First-principles data

compound  case  functional  remark  result
reaction AlH(CH3)2* → AlH(CH3)* + CH3* on Al/Ni-terminated NiAl(110) precovered with 3.0 (EtCp) per nm²  1.64 nm² cell  RPBE//rev-vdW-DF2  the saddle has no imaginary mode on a rigid slab; any barrier to entering the layer is left out  ETS relative to the gas-phase reactant 0.20 eV
reaction Ru(CH2CHCH2)2(cod)* → Ru(CH2CHCH2)(CH2CHCH)(cod)* + H* on Ru(0001) precovered with 7.5 CO per nm²  1.59 nm² cell, cod: 1,5-cyclooctadiene  RPBE//rev-vdW-DF2  any barrier to entering the layer is left out  ETS relative to the gas-phase reactant 2.44 eV
reaction Ir(MeCp)(cod)* → Ir(cyclo[C(CH2)CHCHCHCH])(cod)* + H* on Ir(211) precovered with 7.7 CO per nm²  1.82 nm² cell, cod: 1,5-cyclooctadiene  r2SCAN+rVV10//rev-vdW-DF2  the same calculation in rev-vdW-DF2 missed its lab check on clean surfaces' barriers; any barrier to entering the layer is left out  ETS relative to the gas-phase reactant -1.29 eV
the reaction Cu(hfac)(cod)* → Cu(cyclo[CH2CH2CHCHCH2CHCHCH])(hfac)* + H* on Al-terminated θ-CuAl2(001) precovered with 15.9 Al per nm²  1.83 nm² cell, cod: 1,5-cyclooctadiene, hfac: hexafluoroacetylacetonate  optB88-vdW//rev-vdW-DF2  the same calculation in rev-vdW-DF2 missed its lab check on clean surfaces' barriers  ETS relative to the gas-phase reactant -1.70 eV; change in apparent activation energy relative to the clean surface, both measured from the gas phase 0.52 eV
decomposition of surface-bound CH3OH to surface-bound CH3O and H on Mo(321) with 2.7 coadsorbed CH2CHCH2 per nm²  1.11 nm² cell  r2SCAN+rVV10//rev-vdW-DF2  the same calculation in rev-vdW-DF2 missed its lab check on clean surfaces' barriers; any barrier to entering the layer is left out  ETS relative to the gas-phase reactant -0.63 eV
CO loss from adsorbed Rh(hfac)(CO)2, Rh(hfac)(CO)2* → Rh(hfac)(CO)* + CO*, on Rh(111) at an B precoverage of 23.5 nm⁻²  1.57 nm² cell, hfac: hexafluoroacetylacetonate  r2SCAN+rVV10//rev-vdW-DF2  the same calculation in rev-vdW-DF2 missed its lab check on clean surfaces' barriers; the layer has a lower arrangement that the search missed; the barrier may be too high, as the path starts above the reactants' lowest state; the surface itself rearranges; the search may have missed a lower arrangement of the layer; the slab's lower magnetic state isn't used  ETS relative to the gas-phase reactant -3.14 eV; change in apparent activation energy relative to the clean surface, both measured from the gas phase 0.68 eV
Nb(CH3)3Cl2(a) → Nb(CH3)2Cl2(a) + CH3(a) on Si-terminated NbSi2(10-12) with 3.3 adsorbed N(CH3)2 per nm²  1.53 nm² cell  RPBE//rev-vdW-DF2  the layer rearranges into a higher form than its reference, and a lower one may exist; the search may have missed a lower arrangement of the layer  ETS relative to the gas-phase reactant 2.21 eV; change in apparent activation energy relative to the clean surface, both measured from the gas phase 1.65 eV
the reaction Ti(C6H6)2* → Ti(cyclo[CCHCHCHCHCH])(C6H6)* + H* on Si-terminated C54-TiSi2(111) precovered with 8.8 Cl per nm²  1.82 nm² cell  optB88-vdW//rev-vdW-DF2  the same calculation in rev-vdW-DF2 missed its lab check on clean surfaces' barriers; the layer has a lower arrangement that the search missed; the barrier may be far too high, as the path may not begin at the reactant's lowest pose; the surface itself rearranges; the layer rearranges into a higher form than its reference, and a lower one may exist; may include a further rebuilding of the surface; any barrier to entering the layer is left out; only an estimate, as no saddle converged  ETS relative to the gas-phase reactant -0.58 eV
the reaction TiI4* → TiI3* + I* on Al-terminated γ-TiAl(110) precovered with 3.7 CH3CH(CH2)CH3 per nm²  1.37 nm² cell  RPBE//rev-vdW-DF2  the surface itself rearranges; the layer rearranges into a higher form than its reference, and a lower one may exist; may include a further rebuilding of the surface; DFT didn't follow the whole path  ETS relative to the gas-phase reactant 3.74 eV
elementary step CoH(PF3)4* → CoH(PF3)3* + PF3* over the Co/Si termination of CoSi(100) after deposition of 20.5 Co atoms per nm²  1.56 nm² cell  RPBE//rev-vdW-DF2  may include the slab's own magnetism; the path may rise further; only an estimate, as no saddle converged; further bonds break past the saddle  ETS relative to the gas-phase reactant 1.24 eV
H–I bond cleavage (HI* → H* + I*) on the F-covered (14.5 atoms/nm²) Si termination of tetragonal WSi2(112)  1.24 nm² cell  optB88-vdW//rev-vdW-DF2  the same calculation in rev-vdW-DF2 missed its lab check on clean surfaces' barriers; the layer has a lower arrangement that the search missed; the surface itself rearranges; counts from the reactant's rearranged layer; the top may be too high, as its layer is in a higher form than the reactant's; may include a further rebuilding of the surface  ETS relative to the gas-phase reactant 0.33 eV; change in apparent activation energy relative to the clean surface, both measured from the gas phase 0.66 eV
the reaction Al(CH3)2Cl* → Al(CH3)Cl* + CH3* on Al-terminated RuAl(100) precovered with 13.0 F per nm²  1.07 nm² cell  RPBE//rev-vdW-DF2  the barrier may be too high, as the path starts above the reactants' lowest state; the surface itself rearranges; the layer rearranges into a higher form than its reference, and a lower one may exist; any barrier to entering the layer is left out  ETS relative to the gas-phase reactant 0.56 eV
IrCl(CO)3* → IrCl(CO)2* + CO* over IrAl(110) terminated by Al and Ir, H precoverage 7.8 nm⁻²  1.02 nm² cell  RPBE//rev-vdW-DF2  the layer rearranges into a higher form than its reference, and a lower one may exist; further bonds break past the saddle  ETS relative to the gas-phase reactant -0.96 eV; change in apparent activation energy relative to the clean surface, both measured from the gas phase 0.47 eV
dissociation of adsorbed SiH4 into adsorbed SiH3 and H on the F-covered, Si-terminated Mo3Si(110) surface (17.7 F nm⁻²)  1.35 nm² cell  r2SCAN+rVV10//rev-vdW-DF2  the same calculation in rev-vdW-DF2 missed its lab check on clean surfaces' barriers; the barrier may be too high, as the path starts above the reactants' lowest state; the surface itself rearranges; the layer rearranges into a higher form than its reference, and a lower one may exist  ETS relative to the gas-phase reactant 2.16 eV
SiH3N(CH3)2(a) → N(CH3)2(a) + SiH3(a) on Si-terminated CoSi2(111) with 1.8 adsorbed PF3 per nm²  1.12 nm² cell  r2SCAN+rVV10//rev-vdW-DF2  the same calculation in rev-vdW-DF2 missed its lab check on clean surfaces' barriers; a lower path may have been missed; any barrier to entering the layer is left out  ETS relative to the gas-phase reactant -0.57 eV
SiHCl3* → SiHCl2* + Cl* on Ni/Si-terminated NiSi(111) with 8.6 preadsorbed CO per nm²  1.16 nm² cell  rev-vdW-DF2  this method missed its lab check on clean surfaces' barriers; the barrier may be too high, as the path starts above the reactants' lowest state; the surface itself rearranges; the layer rearranges into a higher form than its reference, and a lower one may exist; further bonds break past the saddle  ETS relative to the gas-phase reactant 2.03 eV; change in apparent activation energy relative to the clean surface, both measured from the gas phase 1.76 eV
dissociation of TiCl4* into TiCl3* and Cl* on the Al-terminated Al3Ti(110) surface precovered with 17.1 Al atoms/nm²  1.4 nm² cell  rev-vdW-DF2  this method missed its lab check on clean surfaces' barriers; DFT didn't follow the whole path  ETS relative to the gas-phase reactant -0.49 eV; change in apparent activation energy relative to the clean surface, both measured from the gas phase 1.29 eV